First-principles data

RhInSn3 (C2/m) was studied in r²SCAN, where its elastic stiffness constant C46 equals 0.7 GPa. Within r²SCAN, O12 S3 Zn1 Zr1 (R3c) is found to have an energy above the convex hull of 0.0 meV/atom, an energy of cohesion of 4.83 eV atom⁻¹ and a ρ_calc of 2.97 g/cm^3. Cr2 S2 Sb1 (P2₁/m) was studied in r²SCAN, where its absolute local spin moment on Cr including SOC equals 2.59 μ_B. Within r²SCAN, In1 Pd2 Sb1 (P6̄m2) is found to have an average Bader volume of Pd of 19.5 Å³, an average Bader volume of In of 19.1 Å³ and an average Bader volume of Sb of 22.8 Å³.